DFT results

[PBEsol on HSE06 geometries] rutile titania [#136], Ru_Ti defect, charge +3, spin 1/2, about Cs symmetry: net spin on all the O atoms = 0.34 electrons, net spin on all the Ru atoms = 0.60 electrons, net spin on all the Ti atoms = 0.07 electrons
[DD-r2SCAN] IGZO [#10], (Mg_Zn + v_Zn) complex, with its cations ordered, net spin 1 μB at charge -1 and 0 μB at charge -2 (remark: one charge is never the lowest (negative U); the carrier changes its orbital on the way; such barriers missed their lab check, and real ones can be far lower): classical capture barrier from the configuration-coordinate curves (electron capture at charge -1) = 0.10 eV, Marcus capture barrier (electron capture at charge -1) = 0.17 eV, Marcus capture barrier (hole capture at charge -2) = 0.04 eV
[RPBE//rev-vdW-DF2] reaction Cu(dmap)* + H* → Cu* + Hdmap* on Al/Cu-terminated η2-CuAl(001) (axes b < c < a), Hdmap: 1-dimethylamino-2-propanol, dmap: 1-dimethylamino-2-propoxide (remark: the saddle is only one stage's, and another may be higher; DFT didn't follow the whole path): activation barrier from the separately adsorbed reactants = 2.02 eV
[r2SCAN on r2SCAN+rVV10 geometries] aminated monoclinic HfO2(001) slab with 3.8 NH2 and 3.8 OH per nm², both in bridge sites, N atom (bonded to 2 C and Hf; one of 3 alike) of intact adsorbed Hf(NMe2)4, coverage 0.95 per nm² (remark: the surface is metastable, as it has a lower form; at best metastable, as a reacted form is lower): Bader charge of N (ground state) = -1.26 e, Bader charge of N (with the core hole, counting its charge) = -1.19 e, adsorbate's gain of Bader electrons with the core hole (which overstates the charge transfer) = 0.16, range of the initial-state N 1s shifts over the like atoms (highest less lowest) = 0.54 eV
[r2SCAN+rVV10] (0001)-cut slab of B4 (wurtzite, P63mc) ZnO with 6 cationic layers and vacuum on both sides, 2×2 cell, with 4 × (Cl⁻ added on the positive face and H⁺ added on the negative face) per 36 Å² cell (remark: not checked against measurements; includes the effect of the field from its faces' net charge; the bare film is only metastable): energy change from the bare film (per pair of charges put on the faces, taking up HCl, negative if favorable) = -1.634 eV
[r2SCAN-D4//ωB97X-D3(BJ)] protonolysis reaction Ga(CH3)3(g) + HBr(g) → Ga(CH3)2Br(g) + CH4(g): reaction enthalpy at 298 K = -165.8 kJ/mol
[RPBE + harmonic transition-state theory on rescaled rev-vdW-DF2 geometries and vibrations] inward H diffusion at Ru(10-11), 1.5 H atoms/nm², from its most stable site on the surface to that up to 2.15 Å deep, no tunneling (remark: the same calculation in rev-vdW-DF2 missed its lab check): log10 of the rate constant in s⁻¹ (200 °C) = -3.6, log10 of the rate constant in s⁻¹ (300 °C) = -0.7, log10 of the rate constant in s⁻¹ (400 °C) = 1.3
[rev-vdW-DF2] Cu(iPr-amd) adsorbed on Al-terminated θ-CuAl2(001) precovered with 2.7 CH3CH(CH2)CH3 per nm², 1.83 nm² cell, iPr-amd: N,N'-diisopropylacetamidinate (remark: the surface itself rearranges; the layer rearranges into a lower form than its reference; the search may have missed a lower arrangement of the layer): shortest bond from adsorbate Cu to surface Cu = 2.36 Å, shortest bond from adsorbate Cu to surface Al = 2.54 Å, shortest bond from adsorbate N to surface Al = 1.96 Å, longest C-C bond length within the adsorbate = 1.53 Å, Cu-N bond length within the adsorbate = 1.92 Å, longest C-N bond length within the adsorbate = 1.48 Å
[r2SCAN with a full core hole] amorphous multicomponent oxide with In, Ga and Zn cations in a mole ratio of 1:1:2, hydroxyl's O at interstitial H (charge +1) (remark: such values missed their lab check; a learned potential made the glass; some sites include a lasting rearrangement of the glass): centroid of the O K-edge absorption (over 528 to 548 eV, with 1 eV broadening, calibrated to ZnO's measured peak, mean over the 9 sites where it's bonded to 1 In and 2 Zn) = 539.41 eV, centroid of the O K-edge absorption (over 528 to 548 eV, with 1 eV broadening, calibrated to ZnO's measured peak, mean over the 3 sites where it's bonded to 3 Zn) = 539.54 eV, shift of the onset of the O K-edge absorption (relative to the same atom without the defect, mean over 34 sites) = 1.88 eV, shift of the onset of the O K-edge absorption (relative to the same atom without the defect, lowest of 34 sites) = 1.15 eV, shift of the onset of the O K-edge absorption (relative to the same atom without the defect, highest of 34 sites) = 2.42 eV, scatter (1σ) of the shift of the onset of the O K-edge absorption (over 34 sites) = 0.30 eV
[DFT (LDA)] vacancy-compensated Sc-doped Pca2₁ HfO2, Sc on 6.25% of cation sites and vacancies on 1.56% of O sites, (001) film at +2% biaxial strain, one quasi-random Hf30Sc2O63 cell, uniform polarization reversal through the tetragonal structure (remark: not checked against measurements; the tetragonal structure is no minimum here, so the path may pass by others): switching barrier = 57.1 meV per formula unit, energy of the reversed state relative to the start, with the dopants left in place = 5.4 meV per formula unit, spontaneous polarization (half the charge switched along c) = 47.5 μC/cm²
[r2SCAN+rVV10] clean Rh(111) surface, band of the rock of CH3 bonded to Si (the higher in wavenumber of 2 such; 3 modes per cell) at the reacting site after the step SiMe3(NMe2) → SiMe3* + NMe2*, 1.0 nm² cell (remark: not checked against measurements; the product may have lower forms): infrared intensity (per cell, field normal to the surface) = 50 km/mol
[hybrid DFT (HSE06)] interstitial O near the interface of amorphous Al2O3 on amorphous In3GaZn2O8, 2.8 Å into the amorphous In3GaZn2O8 from interface 1, bonded to 1 In + 1 O + 1 Zn at charge +2, bonded to 1 Al + 2 In + 1 Zn at charge -2 (remark: one site in one model): net spin moment (charge state +1) = 1 μB, length of the O atom's shortest bond, to O (charge state +1) = 1.300 Å, intrinsic atomic orbital (IAO) charge of the O atom (charge state +1) = -0.21 e, largest Hirshfeld spin of one atom, on O (charge state +1) = 0.54 μB